When rhombohedral Al1 Hg1 Sb1 Te1 (R3m) (temperature: 300) is calculated with GGA-PBEsol, the largest principal value of the PBEsol BTE lattice thermal conductivity tensor at 300 K is 2.79 W/m-K, the average lattice thermal conductivity of the isotopically pure crystal at 300 K (BTE, PBEsol) is 2.41 W/m-K, the four-phonon scattering fraction for heat-carrying phonons at 300 K (BTE, PBEsol) is 28.4 %, the Λ50 (PBEsol phonon BTE, 300 K) is 16.9 nm, the phonon thermal conductivity in the a direction at 300 K from the BTE with PBEsol force constants is 2.79 W/m-K and the b-axis lattice thermal conductivity κ_lat at 300 K (PBEsol, phonon BTE) is 2.79 W/m-K.
When Ti6Ni7Al16 (Fm-3m) is calculated with r²SCAN, the percentage of the positive CTE contribution offset by negative-Grüneisen modes at 300 K (r2SCAN) is 0.00 %, the mean linear thermal expansion coefficient at 300 K within the full quasi-harmonic approximation (r2SCAN) is 10.3 10⁻⁶/K and the estimated high-temperature product of volumetric thermal expansion coefficient and isothermal bulk modulus (r2SCAN) is 4.70 MPa/K.
We ran HSE on Cu2HgSiSeS3 (Cm) and found that its heat of formation is -0.50 eV per atom.
When W7Cr (R-3m) is calculated with r²SCAN, the ρ is 18.02 g/cc, the energy above the lowest-energy combination of other phases is 74 meV per atom, the cohesion energy is 7.33 eV per atom and the N(EF) is 0.42 per eV per atom.
When tetragonal magnesium gallium telluride MgGa2Te4 (I-4) is calculated with AMSET without the carriers' screening of phonons (r²SCAN's bands fitted to HSE06's, with spin-orbit coupling), the relative contribution of polar optical phonons to hole scattering in the pure crystal at 600 K is 92 %, the ratio of the maximum p-type power factor along the best axis to the worst-axis power factor at the same carrier concentration (AMSET, 600 K) is 1.0, the (S²σ)_max for hole doping along the highest-PF axis (AMSET, T = 600 K) is 14.2 μW/(cm K²), the electrical conductivity σ computed with AMSET for 10¹⁹ cm⁻³ hole doping at 600 K is 30 S/cm and the hole drift mobility μ computed using AMSET at a carrier density of 10¹⁹ cm⁻³ and 600 K is 19 cm2/V·s.
When tetragonal K-Cd-In compound K2CdIn7 (P-4m2) is calculated with isotropic Eliashberg theory in r²SCAN, the superconducting critical temperature Tc from the isotropic Eliashberg equations is 0.5 K.
We ran r²SCAN+rVV10 on Mg2Al2Se5 (P-3m1) and found that its ρ is 3.97 g/cc, its energy above the lowest-energy combination of other phases is 18 meV per atom and its cohesion energy is 3.94 eV per atom.
We ran AMSET without the carriers' screening of phonons (r²SCAN's bands fitted to HSE06's, with spin-orbit coupling) on Sc4SeS5 (Cm) (temperature: 600, bands: hse06, carriers: electrons, doping: 19) and found that its AMSET-calculated electron mobility μe at 600 K is 18 cm2/V·s, its μe (AMSET, 600 K, second-best axis) is 21 cm2/V·s, its ratio of POP to total scattering rate for electrons in the pristine crystal at T = 600 K is 98 %, its Fröhlich scattering rate for electrons in the pristine material at 600 K is 195.2 per ps, its μn from AMSET at 600 K and 10¹⁹ electrons/cm³ is 17 cm2/V·s and its electron conductivity σn at 600 K (10¹⁹ electrons/cm³, AMSET) is 27 S/cm.
When Hf3AlO (Cmcm) is calculated with r²SCAN, with independent particles, the 365 nm k value of the film is 2.30 and the film refractive index at 365 nm is 2.51.
When BaTa2O6 (P-31m) is calculated with HSE, the heat of formation is -3.12 eV per atom.
When Tl4Nb2O7 (P-3m1) is calculated with r²SCAN, the atomic volume is 20.5 Å³/atom.
We ran r²SCAN on the (211) face of tetragonal Na-Ag-Ga compound NaAg4Ga2 (P4_2/mnm) and found that its specific surface energy is 0.76 J/m2.
When cubic calcium tin oxide Ca6SnO8 (Fm-3m) is calculated with Boltzmann equation in the hybrid HSE06, the κC/(κP + κC) at 300 K (phonon BTE, HSE06) is 4.96 %, the ratio of maximum to minimum directional lattice thermal conductivity at 300 K from the Boltzmann transport equation with HSE06 is 1.00, the HSE06-BTE phonon thermal conductivity at 300 K, minimised over all directions is 8.09 W/m-K, the mean relative phonon linewidth at 300 K (BTE, HSE06) is 1.74 %, the direction-averaged lattice thermal conductivity κ_lat at 300 K from the HSE06 phonon BTE is 8.09 W/m-K and the HSE06 mean lattice thermal conductivity κ_lat at 300 K including boundary scattering in 20 nm grains is 3.14 W/m-K.
Measurements on LiGaS2 (Pna21) find a band gap of 4.15 eV. We ran HSE on orthorhombic lithium gallium sulfide LiGaS2 (Pna2_1) and found that its calculated direct band gap is 4.30 eV.
We ran Ziman's formula (on r²SCAN's electron-phonon coupling, with PBEsol's spin-orbit correction) on PaNi3 (P63/mmc) and found that its temperature coefficient of the phonon-limited resistivity at 300 K is 0.355 % per K.
When cubic manganese cobalt boride Mn3Co20B6 (Fm-3m) is calculated with r²SCAN, the bulk modulus is 201 GPa.
We ran r²SCAN on Cu2InBS4 (I-4) and found that its heat of formation is -0.52 eV per atom.
When LuSb3O6 (R-3) is calculated with HSE, the calculated E_gap is 3.61 eV.
When perovskite MnVO3 is calculated with Boltzmann equation in r²SCAN (remark: without scattering by electrons or spins), the max/min LTC anisotropy at 300 K (DFT-r2SCAN + BTE) is 1.24, the lattice contribution to the thermal conductivity along the least conducting axis at 300 K, calculated by solving the BTE with the r²SCAN functional is 3.78 W/m-K, the κl,avg (300 K, phonon BTE, r2SCAN) is 4.27 W/m-K and the r²SCAN κl,avg at T = 300 K and grain size d = 20 nm is 2.8 W/m-K.
When trigonal O8 Si3 Sn1 (P3_221) (gap: G0W0) is calculated with the Bethe-Salpeter equation (on r²SCAN's bands, from G0W0's gap), the calculated excitation energy of the lowest bright exciton (using the G0W0 quasiparticle gap) is 5.91 eV.
We ran r²SCAN on orthorhombic lanthanum scandium oxide LaSc2O4 (Cmcm) and found that its atomic volume is 12.7 Å³/atom.
When CuBS2 (I-42d) is calculated with AMSET without the carriers' screening of phonons (r²SCAN's bands fitted to HSE06's, with spin-orbit coupling), the μh (AMSET, 600 K) is 41 cm2/V·s, the maximum p-type power factor at 600 K from AMSET is 31.2 μW/(cm K²), the thermoelectric power from AMSET for 10¹⁹ holes/cm³ at 600 K is 451 uV/K, the p-type zT_max at 600 K for an assumed κ_lat is 0.75, the AMSET hole mobility along the second-best axis at 600 K is 40 cm2/V·s and the intrinsic hole–polar-phonon scattering rate at 600 K is 39.4 per ps.
We ran r²SCAN on Pt6AuSn (Fm-3m) and found that its heat of formation is -0.16 eV per atom.
When trigonal gallium aluminum nitride GaAlN2 (P3m1) (bands: hse06, direction: fastest, kelvin: 300, field: 100, length: 50) is calculated with ensemble Monte Carlo (on r²SCAN's valleys corrected by HSE06), the electron v_avg from x = 0 to 50 nm under an applied field of 100 kV/cm is 1.92 10⁷ cm/s and the MC-simulated electron mobility μn along the applied field is 1500 cm2/V·s.